When Ru (elemental ruthenium) [P6$_3$/mmc, #194] (sheared along [1-100] on the (0001) plane with hydrostatic pressure held at 4 GPa, remaining stresses relaxed, stress and strain referenced to the hydrostatically compressed crystal) is calculated with RPBE (remark: not checked against measurements), the theoretical strength in shear τ$_{th}$ (first local maximum of the Cauchy stress) is 16.6 GPa and the critical engineering shear strain at the stress peak is 12.2 %.

When the (F$_{\mathrm{O}}$ + H$_{\mathrm{i}}$) complex in monoclinic hafnium(IV) oxide (O site, CN = 4 (Hf), d$_{avg}$ = 2.20 Å, M = 1 μB (q = -1), 0 μB (q = -2), metastable at q = -1) is calculated with r²SCAN + one-dimensional multiphonon theory with HSE06 coupling (remark: it has rearranged away from the named sites; one charge is never the lowest (negative U); such values missed their lab check badly, and real capture can be far faster), the direct NMP electron capture cross section, 300 K, charge state -1 is 6.2e-18 cm².

When a surface O atom (bonded to C and Si; 1.1 Å below the adsorbate-free surface's top heavy atom) beside reacted F2 (split into F (on Si) and HF (with H from the slab, with no bond to the surface)) on 4H-SiC(0001), with one OH on each top Si atom (coverage 1.02 per nm²) is calculated with r²SCAN+rVV10 (remark: an idealized termination; other products may be lower), the d_O-C is 1.47 Å and the d_O-Si is 1.60 Å.

When gaseous GeMeBr (name: bromo(methyl)germanium) is calculated with binary-encounter-Bethe (BEB) theory on Hartree-Fock orbitals with an ωB97M-V threshold (remark: not checked against measurements), the maximum total EI cross section is 10.8 Å² and the electron energy E$_{max}$ at peak ionization cross section is 60 eV.

We ran r²SCAN on an O atom (bonded to 2 Ga and 1 Zn; 3.48 Å from the defect) at an O vacancy holding two H (charge 0; as two H on metals; the missing O was bonded to 2 Ga and 1 Zn; nearest metals Ga at 1.7 Å, Zn at 2.0 Å, Ga at 2.0 Å, Ga at 3.1 Å and In at 3.4 Å) in amorphous In-Ga-Zn oxide (In:Ga:Zn = 1:3:2) (remark: such values missed their lab check; a learned potential made the glass) and found that its C_Q(¹⁷O) is 5.87 MHz and its electric field gradient asymmetry parameter is 0.18.

We ran harmonic transition-state theory on optB88-vdW//rev-vdW-DF2 on Al(C$_2$H$_5$)Cl$_2$* → Al(C$_2$H$_5$)Cl* + Cl* on the Al-terminated Al$_3$Ta(110) surface (remark: the same calculation in rev-vdW-DF2 missed its lab check on barriers) and found that its lg(k$_{fwd}$/s⁻¹) at 200 °C is 8.0, its lg(k$_{fwd}$/s⁻¹) at 300 °C is 8.9, its lg(k$_{fwd}$/s⁻¹) at 400 °C is 9.6, its common logarithm of the rate constant of the back reaction in s⁻¹ per site, at 300 °C and unit coverages is 12.5 and its reactive sticking coefficient at 300 °C (log10) is 0.0.

We ran r²SCAN on a vacancy of Si next to interstitial O in β-Si3N4 [P63/m] (charge +3, C1 symmetry, atom: the defect's O, with 2 N as neighbours) and found that its highest single-atom vibrational wavenumber with all other atoms frozen is 705 cm^-1, its Einstein wavenumber along the intermediate principal axis (all other atoms fixed) is 643 cm^-1 and its Einstein wavenumber along the softest principal axis (all other atoms fixed) is 349 cm^-1.

We ran scalar-relativistic r²SCAN on the P + Re system (two neutral atoms in free space) (lowest-energy electronic state found) and found that its energy gap between the two lowest electronic configurations found at 0.9 Å is 0.53 eV, its energy gap between the two lowest electronic configurations found at 1.2 Å is 0.36 eV, its energy gap between the two lowest electronic configurations found at 1.3 Å is 0.43 eV, its energy gap between the two lowest electronic configurations found at 1.4 Å is 0.38 eV, its energy gap between the two lowest electronic configurations found at 1.5 Å is 0.64 eV and its energy gap between the two lowest electronic configurations found at 1.6 Å is 0.74 eV.

When the aqueous cleavage of the Si-O bond of Si(OSiH3)2(SiH3)-OSiH3 (a cluster model of silicon's native oxide) by water (3 further explicit waters, in pure water, associative path) is calculated with r²SCAN-D4/SMD//B3LYP-D4 (remark: this method missed its lab check), the Gibbs free energy of activation ΔG‡ at 25 °C for the greatest climb from the reactants or any previously reached minimum is 81.8 kJ/mol and the log10 of the Eyring rate constant per bond (s⁻¹) in pure water at 25 °C is -1.5.

When Ti$_{\mathrm{Nb}}$ in ferroelectric lithium metaniobate is calculated with DD-RSH-CAM (remark: this charge state isn't settled), the nearest-neighbor Ti-O distance (charge state +3) is 1.75 Å, the displacement of Ti from the lattice site in charge state +3 is 0.66 Å, the nearest-neighbor Ti-O distance (charge state +2) is 1.77 Å, the displacement of Ti from the lattice site in charge state +2 is 0.61 Å, the nearest-neighbor Ti-O distance (charge state -1) is 1.83 Å and the displacement of Ti from the lattice site in charge state -1 is 0.03 Å.

We ran a collision-limit estimate on PBE0-D3(BJ) on the gas-phase reaction [Ga(SMe)3]2 → 2 Ga(SMe)3 (remark: not checked against measurements) and found that its upper bound on log10(k∞/s⁻¹) at 200 °C is 5.3, its upper bound on log10(k∞/s⁻¹) at 300 °C is 7.7 and its upper bound on log10(k∞/s⁻¹) at 400 °C is 9.3.

When the reaction Cu(cod)* + O* → Cu(cyclo[CH2CH2CHCHCH2CHCHCH])* + OH* on Cu(111) (cod: 1,5-cyclooctadiene) is calculated with harmonic transition-state theory on optB88-vdW//rev-vdW-DF2 (remark: the same calculation in rev-vdW-DF2 missed its lab check on barriers), the common logarithm of the rate constant of the back reaction in s⁻¹ per site, at 300 °C and unit coverages is 9.9.

We ran binary-encounter-Bethe (BEB) theory on Hartree-Fock orbitals with an ωB97M-V threshold on gaseous Si(NH2)(OMe)2 (name: amidodimethoxosilicon) (remark: not checked against measurements) and found that its total EI cross section (8 eV) is 0.0769 Å², its total EI cross section (10 eV) is 0.365 Å², its total EI cross section (12 eV) is 0.654 Å², its total EI cross section (15 eV) is 1.70 Å², its total EI cross section (20 eV) is 4.18 Å² and its total EI cross section (30 eV) is 8.52 Å².

When the etch step (*O)2Si(CH3)2 + HF(g) + H2O(g) → (*O)SiF(CH3)2 + *OH + H2O(g) (HF breaking the Si-O back bond, with H2O as the proton's relay) on amorphous SiO$_2$ functionalized with Si-CH$_3$ at 4.1 groups per nm² (central Si with r(Si–O) = 1.64, 1.65 Å and r(Si–C) = 1.84, 1.85 Å before reaction, scissile bond 1.65 Å, A$_{cell}$ = 1.45 nm²) is calculated with HSE06-D3(BJ)//r²SCAN+rVV10 with a ωB97M-V cluster correction (remark: r2SCAN+rVV10 missed its lab check on barriers; may include the release of crowding strain; one patch of a glass that a learned potential made; one site of one small amorphous model), the E$_{TS}$ (relative to separated reactants) is 0.37 eV and the activation energy of the reverse reaction starting from the adsorbed products is 1.19 eV.

When MoI$_2$* dissociation to MoI* + I* on N/Mo(110) with 10.7 N atoms/nm² (lateral cell area: 1.12 nm²) is calculated with r²SCAN+rVV10//rev-vdW-DF2 (remark: the same calculation in rev-vdW-DF2 missed its lab check on clean surfaces' barriers; the layer has a lower arrangement that the search missed; the barrier may be too high, as the path starts above the reactants' lowest state; the layer rearranges into a higher form than its reference, and a lower one may exist), the transition-state destabilization relative to the clean surface, both energies referenced to the gas (positive = less stable) is 1.86 eV.

When Pbcn-phase Hf$_{0.5}$Zr$_{0.5}$O$_2$ with In and Nb substituting 12.5% and 12.5% of the cations, respectively (unstressed, disorder represented by a single Hf$_{12}$Zr$_{12}$In$_4$Nb$_4$O$_{64}$ quasirandom cell) is calculated with r²SCAN+rVV10 (remark: not checked against measurements), the shortest lattice parameter of the pseudocubic cell is 4.922 Å, the intermediate pseudo-cubic cell parameter is 5.200 Å and the largest pseudocubic lattice parameter is 5.715 Å.